Calculated properties

ωB97M-V//ωB97X-D3(BJ) gives the dissociation of TaCl4(OAc)⁻ into TaCl3(OAc) and Cl⁻ in the gas phase (remark: not checked against measurements) a 0 K dissociation energy of 2.67 eV.

ωB97M-V with measured sublimation enthalpies predicts that the reaction Mo((CH3)3CN)2(N(CH3)2)2(g) + 2 BH3(g) → Mo(s) + 2 BH2N(CH3)2(g) + 3 C2H4(g) + 2 HCN(g) + 3 H2(g) (remark: this method missed its lab check) has an enthalpy of reaction at 298 K of 1.13 eV.

harmonic transition-state theory on RPBE//rev-vdW-DF2 predicts that the loss of one O atom from adsorbed RuO3 to the Ru(0001) surface, leaving RuO2* and O*, at a CO precoverage of 7.9 per nm² (periodic surface cell of 1.02 square nanometres) has a base-10 logarithm of the forward reaction rate constant in s⁻¹ at 200 °C of 13.0, a base-10 logarithm of the forward reaction rate constant in s⁻¹ at 300 °C of 13.1, a base-10 logarithm of the forward reaction rate constant in s⁻¹ at 400 °C of 13.1 and a common logarithm of the rate constant of the back reaction in s⁻¹ per site, at 300 °C and unit coverages of 8.2.

PBE0-D3(BJ)//ωB97X-D3(BJ) gives the gas-phase dissociation GeCpMe3 → GeMe3 + Cp (remark: not checked against measurements) a bond strength (BDE, 0 K) of 2.70 eV.